amorphous SiO2 with 4.1 OH per nm², AsH3 adsorbed, 1.45 nm² cell
functional: ωB97M-V//r2SCAN+rVV10
remark: not checked against measurements; one patch of a glass that a learned potential made; the slab has a lower form
molecular adsorption energy (negative if bound): -0.43 eV